Computed values

Li$_2$PtIn [F-43m, no. 216] was studied in RPBE (remark: not checked against measurements), where its ρ₀λ figure of merit in the constant-mean-free-path approximation equals 9.91 ×10⁻¹⁶ Ω m².
Y2ReC2 [Pnma] (r2SCAN structure, axes b < a < c) was studied in LAK, where its resistivity–mean free path product for transport along a, constant-λ approximation equals 20.0 ×10⁻¹⁶ Ω m², its (ρ₀λ)_b, constant mean free path equals 27.5 ×10⁻¹⁶ Ω m², its (ρ₀λ)_c, constant mean free path equals 33.5 ×10⁻¹⁶ Ω m² and its ρλ product (constant mean free path, from the direction-averaged conductivity) equals 25.8 ×10⁻¹⁶ Ω m².